Calculated properties

| formula | system | method | remark | result |
|---|---|---|---|---|
| (O2)_i in a-InGaO (In:Ga = 1:2) | at a site beside a void where it rests at charge 0 as a triplet O2 molecule, with O bonded to no metal, and O bonded to no metal | DFT-HSE06 | a learned potential made the glass; not checked against measurements, and a related check on crystals missed; one site in one model; includes a lasting rearrangement of the glass | (0/-2) CTL below the CBM 0.60 eV; (0/-1) CTL below the CBM 0.60 eV; (-1/-2) CTL below the CBM 0.61 eV |
| hydrogen adatom on CH2CHCH2-precovered molybdenum (110) (2.7 × 10¹⁴ CH2CHCH2 per cm²) | 1.12 nm² cell | RPBE//rev-vdW-DF2 | the same calculation in rev-vdW-DF2 missed its lab check on clean surfaces | ΔEf (vs. H2(g)) -0.58 eV; shift in adsorption energy vs. the clean surface (positive if weaker) 0.00 eV |
| elementary step NH2N* + * → NHN* + H* on Cu(111) | - | optB88-vdW//rev-vdW-DF2 | not checked against measurements | ΔE_rxn (species adsorbed separately) 0.48 eV |
| gas-phase dissociation CoCp(OH2) → CoCp + H2O | - | ωB97M-V//ωB97X-D3(BJ) | not checked against measurements | bond dissociation energy D_0 0.81 eV |
| amorphous form of In2O3 | metal with a share of the trapped electrons at an O vacancy (charge 0) | DFT-r2SCAN | such values missed their lab check, which had only other elements; a learned potential made the glass; most sites may ionize in a larger cell; some sites aren't minima in HSE06; some sites include a lasting rearrangement of the glass | average magnitude of C_Q = e²qQ/h for ¹¹⁵In over the 6 sites with In–O coordination number 5 196 MHz |
| amorphous form of InGaZnO4 | Ga atom (bonded to 4 O; 3.91 Å from the defect) at an O vacancy holding one H (charge -1; as H on metal; the missing O was bonded to 1 In, 2 Ga and 1 Zn; nearest metals Ga at 2.0 Å, Zn at 2.0 Å, Ga at 2.2 Å, In at 2.4 Å and Zn at 3.3 Å) | LAK on r2SCAN geometries | such values missed their lab check; a learned potential made the glass; it may ionize in a larger cell; metals trap two of the electrons, and in HSE06 such forms are almost never as stable as charge +1 | NQCC C_Q for Ga-71 19.1 MHz |
| the reaction SiI2* → SiI* + I* on Si-terminated CoSi2(111) | - | rev-vdW-DF2 | this method missed its lab check | activation energy (Ea) relative to the adsorbed reactant state 0.16 eV; ETS − E(gas-phase reactant) -2.30 eV |
| reaction Hf(N(CH3)2)2(NH2)* → Hf(N(CH3)2)2* + NH2* on Hf/N-terminated HfN(100) | - | harmonic transition-state theory on optB88-vdW//rev-vdW-DF2 | the same calculation in rev-vdW-DF2 missed its lab check on barriers; the program warned about an electronic state | base-10 logarithm of the forward reaction rate constant in s⁻¹ at 200 °C 5.5; base-10 logarithm of the forward reaction rate constant in s⁻¹ at 300 °C 6.9; base-10 logarithm of the forward reaction rate constant in s⁻¹ at 400 °C 7.9; base-10 logarithm of the per-site reverse rate constant in s⁻¹ at 300 °C and unit coverages 8.9 |
| amorphous In-Ga-Zn oxide (In:Ga:Zn = 5:1:3) | In atom (bonded to 6 O; to 5 O without the defect; 3.03 Å from the defect) at interstitial H (charge -1; as a hydroxyl; nearest metals In at 2.4 Å, In at 2.6 Å, In at 2.6 Å, Ga at 2.7 Å and In at 3.0 Å) | HSE06 on r2SCAN geometries | such values missed their lab check, which had only other elements; a learned potential made the glass; the structure isn't a minimum in HSE06; it may ionize in a larger cell; metals trap two of the electrons, and in HSE06 such forms are almost never as stable as charge +1 | indium-115 quadrupolar coupling C_Q 363 MHz |
| gas-phase dissociative ionization e⁻ + SiEtF → SiEt⁺ + F + 2 e⁻ | - | PBE0-D3(BJ)//ωB97X-D3(BJ) | not checked against measurements | thermodynamic threshold energy at 0 K 12.90 eV |
| vacuum-separated HfO2 (-111) slab containing 6 cation layers and constructed from the monoclinic structure (space group P21/c) | bare, doped with 1 Ce for Hf per 44 Å² cell, dopants in the middle layers | PBEsol on r2SCAN+rVV10 geometries | not checked against measurements | solution energy (taking up fluorite CeO2 and giving off monoclinic HfO2) 0.918 eV per Ce; magnitude of the change in the vacuum-level step ΔE_vac due to doping 0.04 eV |
| monoclinic (P21/c) ZrO2 with Ti on 6.25% of the cation sites | clamped to the polar phase's (111) plane at +2% biaxial strain, in its own lowest orientation, one quasi-random Zr30Ti2O64 cell | r2SCAN+rVV10 | not checked against measurements | tr(ε^S)/3 (static, relative) 22.9; static κ normal to the film at fixed strain, with the long axis about 55° and the 2-fold axis about 55° off the film normal and the normal in the obtuse angle 23.8; ⟨ε∞⟩ 5.16; minimum principal value of the static relative permittivity tensor at fixed strain 18.6; intermediate principal clamped static permittivity ε^S 24.5; highest principal component of the static clamped-strain permittivity 25.5 |